r2SCAN run on O vacancy near the interface of SiO2 on Si(001) under 1.5% biaxial tension, 0.3 Å into the Si from interface 1, at a site bonded to 2 Si, Fermi level at the VBM of Si, against O2 molecules (remark: one site in one model; not checked against measurements) finished: formation energy of the defect with charge q = 0 = 5.33 eV
r2SCAN + spin-orbit coupling run on CsCl-type RhSc, r2SCAN-optimized geometry finished: Fermi velocity averaged over the Fermi surface = 7.18 ×10⁵ m/s
r2SCAN+rVV10 run on GaN(0001), with three F for every four top Ga atoms, reaction GaCl2* + F* + HCl(g) → GaCl3* + HF(g) at a top Ga atom (originally bonded to 3 N and 3 F), 1.40 nm² supercell (remark: not checked against measurements; a state may be metastable; the polar slab has an unscreened field) finished: ligand uptake energy (negative = exothermic) = -0.32 eV
PBEsol + non-self-consistent spin-orbit coupling on rescaled r2SCAN geometries run on Ru (ruthenium metal) (space group No. 194), free-standing (0001) nanofilm (thickness 0.85 nm), 4-monolayer film, J ∥ [1-100], 300 K (remark: not checked against measurements) finished: conductance per unit width in the ballistic limit = 19.8 G₀/nm, ballistic conductance per unit cross-sectional area = 1.81 ×10¹⁵ S/m², conductance per unit cross section relative to bulk in the ballistic limit = 1.29, fraction of bulk conductivity at the same constant scattering time = 0.984
r2SCAN run on a-In–Ga–Zn–O with cation ratio In:Ga:Zn = 3:1:2, O atom (bonded to 1 In, 1 Ga and 1 Zn at 1.83 to 2.10 Å), pristine structure from quench run 1 (remark: such values missed their lab check; a learned potential made the glass) finished: NQCC C_Q for ¹⁷O = 5.57 MHz, η (EFG) = 0.44
r2SCAN with HSE06 band edges run on Al7BN8 (space group No. 8), H in an interstitial position, ordered alloy (remark: a lower state may be missing; the host's gap may be too narrow) finished: (+1/−1) CTL above the VBM = 3.53 eV, (+1/−1) CTL below the CBM = 1.56 eV
rev-vdW-DF2 run on the reaction 4/3 CoAl(s) + [CoCl2]2(g) → 4/3 AlCl3(s) + 10/3 Co(s) (remark: this method missed its lab check, putting depositions too far uphill) finished: E_elec(products) − E_elec(reactants) = -5.51 eV, free energy change of the reaction at 200 °C, 1 bar of each gas = -4.16 eV, free energy change of the reaction at 300 °C, 1 bar of each gas = -3.89 eV, free energy change of the reaction at 400 °C, 1 bar of each gas = -3.63 eV
PBEsol on r2SCAN geometries run on ZnO (space group P63mc), slip by 1/3[2-1-10] on (0001), in the shuffle set (remark: not checked against measurements) finished: unstable stacking fault energy γ_usf with in-plane relaxation also allowed = 1013 mJ/m²
transition-state theory on optB88-vdW//r2SCAN+rVV10 run on amorphous SiO2 with 4.1 Si-CH3 groups/nm², (dimethylamino)trimethylsilane adsorbed, 1.45 nm² slab cell, gas phase at 10 Pa (remark: not checked against measurements; one patch of a glass that a learned potential made; the slab may have a lower form) finished: log10(θ) at adsorption-desorption equilibrium for the intact molecule, 250 °C, reactions ignored = -5.7
HSE06 (partly with r2SCAN force constants) + T-matrix and Boltzmann transport run on α-gallium(III) oxide, Mo at the Ga position, charge state +3, free-carrier scattering neglected, directionally averaged (remark: the same calculation in r2SCAN missed its lab check on dopants that give free carriers; the defect's scattering is probably a little low; the change in the bonds probably reaches beyond the atoms calculated) finished: phononic thermal conductivity at 300 K with 1 × 10¹⁷ defects per cubic centimeter = 14.7 W/m·K, 300 K lattice thermal conductivity at a defect density of 1E18 cm-3 = 14.7 W/m·K, lattice thermal conductivity at 300 K for a defect concentration of 1 × 10¹⁹ cm⁻³ = 14.4 W/m·K, lattice thermal conductivity κL (300 K, 1e20 defects/cm³) = 12.3 W/m·K, lattice thermal conductivity at 300 K for a defect concentration of 1 × 10²¹ cm⁻³ = 7.07 W/m·K
LAK on r2SCAN geometries run on a-In–Ga–Zn–O with cation ratio In:Ga:Zn = 2:1:1, In atom (bonded to 6 O at 2.08 to 2.26 Å), pristine structure from quench run 2 (remark: such values missed their lab check, which had only other elements; a learned potential made the glass) finished: ¹¹⁵In NQCC (C_Q) = 186 MHz
ωB97X-D3(BJ) run on gaseous WBr4⁻, quartet, anion of: tungsten tetrabromide finished: charge on the W atom from Hirshfeld population analysis (HPA) = 0.19 e, Hirshfeld charge on each Br atom = -0.30 e, W Hirshfeld spin population = 2.44, Hirshfeld spin population on each Br atom = 0.14
RPBE on r2SCAN geometries run on TiSi2 (titanium disilicide) (space group No. 63), slip on (010) with slip vector [10-1], slip between atomic layers separated by 1.58 Å, b > c > a (remark: not checked against measurements) finished: unstable stacking fault energy γ_usf with in-plane relaxation also allowed = 1527 mJ/m²
r2SCAN + Landauer transport run on N at the Σ5 (210)[001] symmetric tilt grain boundary in fcc Ir, interstitial, 6.05 solute atoms per nm² (remark: this method missed its lab check on pure metals' clean boundaries; may not be converged) finished: increase in resistance-area product over the clean boundary = 0.258 fΩ m², resistance–area product (RA) = 0.716 fΩ m², ⟨R⟩, average electron reflection probability = 59.5 %, areal Landauer conductance = 0.8309 ×10¹⁵ S/m²
ωB97M-V/SMD//B3LYP-D4 run on the aqueous cleavage of the Si-Si bond of Si(SiH3)F2-SiH3 (a cluster model of silicon) by HF with H3O⁺, 3 further explicit waters, etchant at 1 mol/L, its parts already together, associative path (remark: this method missed its lab check) finished: gas-phase ΔEel part of the activation Gibbs energy at 25 °C = 230.6 kJ/mol, implicit solvation term in ΔG‡ (25 °C) = -192.6 kJ/mol, zero-point correction to the Gibbs free energy barrier at 25 °C = 15.6 kJ/mol, thermal enthalpy contribution to the Gibbs free energy of activation at 25 °C = 0.5 kJ/mol, −TΔS contribution to ΔG‡ at 25 °C = 53.1 kJ/mol
HSE06 on r2SCAN+rVV10 geometries run on (21-30) 180° domain wall in wurtzite Al0.167Ga0.833N, kinked IDB*, kink spacing 2½ cells, migrating by kink motion, single random configuration of 216 sites (remark: not checked against measurements) finished: EDW = 368 mJ/m²